* CuGaIrPd (space group F-43m), -1% biaxial strain in the (001) plane: PBEsol atomic volume 13 Å³/atom
* F₃Li₂Rb (space group I4/mmm): r2SCAN atomic volume 12 Å³/atom
* YSAt (space group P21/m): PBEsol atomic volume 35 Å³/atom
* HfSn2S6 (space group R-3), at 2 GPa: r²SCAN+D3(BJ)-ATM atomic volume 22 Å³/atom